First-principles data

monoclinic Ga2O3, Vac(Ga)–In(Ga) center, ground-state configuration in each charge state by DD-r2SCAN (remark: not checked against measurements) -> relaxation volume for q = -1, EF at the VBM 5.8 Å3, relaxation volume for q = -1, EF at the CBM -1.4 Å3
CoSi [#198], Pt(Co) center by r²SCAN -> Ω_rel (supercell size: 216 sites) 7.5 Å3, minimum interatomic distance between the defect atom and Si 2.41 Å, net atomic charge of the Pt defect atom from Bader analysis -1.77 e
TiN [#225], He(i) center, most stable position, He coordination: 4 N + 4 Ti by r²SCAN (remark: rough, from a coarse k-mesh) -> defect relaxation volume 6.4 Å3
Ni5Al3 [Cmmm], Al on Ni's site, site of multiplicity 4 and symmetry ..2/m, with the a axis shorter than b by r²SCAN -> Ω_rel (supercell size: 128 sites) 5.9 Å3
hexagonal La2O3 [P-3m1], Al on La's site next to a vacancy of La, in its lowest form at each charge by HSE (remark: an unsure charge correction; energies and stresses disagree on it; not checked against measurements) -> relaxation volume for q = -3, EF at the VBM 0.4 Å3, relaxation volume for q = -3, EF at the CBM -2.2 Å3
C54 TiSi2 [Fddd], Sn on Ti's site next to a vacancy of Ti, in the lowest form on its migration path by r²SCAN (remark: a rival form or path lies close; not checked against measurements) -> defect relaxation volume 8.5 Å3
C [Fd-3m], interstitial Au, in the lowest form on its migration path by r²SCAN (remark: this method missed its lab check) -> relaxation volume for q = -1, EF at the VBM 26.2 Å3, relaxation volume for q = -1, EF at the CBM 25.4 Å3
cubic Sc2O3 [Ia-3], vacancy of O next to a vacancy of O, in its lowest form at each charge by HSE (remark: not checked against measurements) -> relaxation volume for q = +1, EF at the VBM 0.6 Å3, relaxation volume for q = +1, EF at the CBM 1.9 Å3